Computed values

Sn2Ni2Gd (P4/nmm) | r2SCAN meta-GGA | modulus of volume elasticity: 108 GPa
Sb2SeS2 (Pnma) | r²SCAN+rVV10 | modulus of volume elasticity: 20 GPa
Sr3MgSb2O9 (P-3m1) | r2SCAN meta-GGA | modulus of volume elasticity: 145 GPa
Ti2La5O12 (C2/m) | r2SCAN meta-GGA (remark: In frozen waves, with the same functional and other k-points, the mode nearest to the one at 22 cm⁻¹ lies at 4, so that frequency is doubtful) | modulus of volume elasticity: 138 GPa
Sr2FeReO6 (C2/m) | r²SCAN+U | modulus of volume elasticity: 143 GPa
K3LaTe2O9 (P63/mmc) | r2SCAN meta-GGA | modulus of volume elasticity: 90 GPa
La3CrN5 (I4/mcm) | r2SCAN meta-GGA | modulus of volume elasticity: 140 GPa
Na3Ce2C4O12F (P63/mmc) | r²SCAN+U | modulus of volume elasticity: 83 GPa
Pd7Ge (Fm-3m) | r2SCAN meta-GGA | modulus of volume elasticity: 182 GPa
CaZr4P6O24 (R-3) | r2SCAN meta-GGA | modulus of volume elasticity: 92 GPa
Fe3O4 (Imma) | r²SCAN+U | modulus of volume elasticity: 190 GPa; vs measured: Fe3O4 (Fd-3m): bulk modulus = 182 GPa
orthorhombic Cr2B | r2SCAN meta-GGA | modulus of volume elasticity: 125 GPa
NiBiTeO6 (P-31c) | r²SCAN+U (remark: In frozen waves, with the same functional and other k-points, the mode nearest to the one at 249i cm⁻¹ lies at 207i, so that frequency is doubtful; In frozen waves, with the same functional and other k-points, the mode nearest to the one at 53 cm⁻¹ lies at 64, so that frequency is doubtful) | modulus of volume elasticity: 132 GPa
Rb2Si2O5 (C2/c) | r2SCAN meta-GGA | modulus of volume elasticity: 34 GPa
BaCrF6 (C2/m) | r²SCAN+U | modulus of volume elasticity: 59 GPa
Bi3AsS6 (P21/m) | r²SCAN+rVV10 | modulus of volume elasticity: 29 GPa
elpasolite AlLiNa2H6 | r2SCAN meta-GGA | modulus of volume elasticity: 37 GPa
Sn4Rh6B (P63/mmc) | r2SCAN meta-GGA | modulus of volume elasticity: 162 GPa
Ti2Zr3Pb5O15 (Cmm2) | r2SCAN meta-GGA | modulus of volume elasticity: 106 GPa
BaCu2As2 (I4/mmm) | r2SCAN meta-GGA (remark: In frozen waves, with the same functional and other k-points, the mode nearest to the one at 37i cm⁻¹ lies at 26, so that frequency is doubtful) | modulus of volume elasticity: 60 GPa
In7Te (Fm-3m) | r2SCAN meta-GGA | modulus of volume elasticity: 36 GPa
CuRu2P4O14 (P-1) | r2SCAN meta-GGA | modulus of volume elasticity: 64 GPa
WO3 (P63cm) | r2SCAN meta-GGA | modulus of volume elasticity: 132 GPa; vs measured: WO3 (P21/c): bulk modulus = 27 GPa
Ruddlesden-Popper Ru2Ca3O7 | r2SCAN meta-GGA (remark: In frozen waves, with the same functional and other k-points, the mode nearest to the one at 399i cm⁻¹ lies at 101, so that frequency is doubtful) | modulus of volume elasticity: 166 GPa